Computed values

crystal; system; method; remark; shortest H(adsorbate)-F(surface) bond length [angstrom]
atomic H adsorbed on fluorinated monoclinic HfO2(-111), with 18.3 F per nm²; coverage of 0.76 nm⁻²; r2SCAN+rVV10; "the surface is metastable, as it has a lower form; a bond of the surface opens"; 1.02